Calculated properties

When an O atom (in a molecule with no bond to the surface; bonded to C; one of 6 alike) of intact adsorbed Mo(CO)6 on amorphous SiO2 with 4.1 OH per nm² (coverage 0.69 per nm²) is calculated with HSE06 ΔSCF on r2SCAN+rVV10 geometries (remark: its lab check passed, but had no case like this; one small patch, and a learned potential made the glass; the surface is metastable, as it has a lower form), the BE(O 1s) relative to E_vac of the surface prior to adsorption (single-line experimental calibration) is 539.20 eV and the EB(O 1s) − EB(substrate O 1s) is 1.03 eV.